Computed values

r2SCAN on PBEsol geometries run on CoSi₂ (Fm-3m, no. 225), random substitution of silicon by carbon, 5.8 defects per 100 lattice sites, i.e. 9% of the Si sublattice (remark: many defects may have changed form on relaxing; not fully relaxed) finished: approximate percentage of the projected density of states at E_F on Co atoms = 80 %, approximate percentage of the projected density of states at E_F on Si atoms = 18 %, approximate percentage of the projected density of states at E_F on C atoms = 3 %
r2SCAN on PBEsol geometries run on WSi₂ (I4/mmm, no. 139), random substitution of silicon by boron, 3.2 defects per 100 lattice sites, i.e. 5% of the Si sublattice finished: approximate percentage of the projected density of states at E_F on W atoms = 93 %, approximate percentage of the projected density of states at E_F on Si atoms = 7 %, approximate percentage of the projected density of states at E_F on B atoms = 1 %
r2SCAN on PBEsol geometries run on NbSi₂ (P6₂22, no. 180), random substitution of silicon by niobium, 12.2 defects per 100 lattice sites, i.e. 18% of the Si sublattice finished: approximate percentage of the projected density of states at E_F on Nb atoms = 89 %, approximate percentage of the projected density of states at E_F on Si atoms = 11 %
r2SCAN on PBEsol geometries run on TaN (Fm-3m), randomly placed Ta vacancies, 12.0 per 100 lattice sites, or 24% of the Ta sites (remark: the perfect host distorts too) finished: approximate percentage of the projected density of states at E_F on Ta atoms = 83 %, approximate percentage of the projected density of states at E_F on N atoms = 17 %
r2SCAN on PBEsol geometries run on WAl₅ (P6₃22, no. 182), random substitution of tungsten by aluminum, 6.2 defects per 100 lattice sites, i.e. 38% of the W sublattice finished: approximate percentage of the projected density of states at E_F on Al atoms = 47 %, approximate percentage of the projected density of states at E_F on W atoms = 53 %
r2SCAN on PBEsol geometries run on AlIr (Pm-3m, no. 221), random substitution of iridium by aluminum, 11.8 defects per 100 lattice sites, i.e. 24% of the Ir sublattice (remark: a cell changed shape, which a film might not allow) finished: approximate percentage of the projected density of states at E_F on Ir atoms = 87 %, approximate percentage of the projected density of states at E_F on Al atoms = 13 %
r2SCAN on PBEsol geometries run on W₂N (I4₁/amd, no. 141), random substitution of nitrogen by chlorine, 6.2 defects per 100 lattice sites, i.e. 19% of the N sublattice (remark: the lattice partly rebuilt itself on relaxing; a cell changed shape, which a film might not allow; not fully relaxed) finished: approximate percentage of the projected density of states at E_F on W atoms = 94 %, approximate percentage of the projected density of states at E_F on N atoms = 5 %, approximate percentage of the projected density of states at E_F on Cl atoms = 1 %
r2SCAN on PBEsol geometries run on AlNi (Pm-3m, no. 221), O atoms randomly occupying interstitial sites, concentration of 11.8 per 100 host sites finished: approximate percentage of the projected density of states at E_F on Ni atoms = 89 %, approximate percentage of the projected density of states at E_F on Al atoms = 7 %, approximate percentage of the projected density of states at E_F on O atoms = 4 %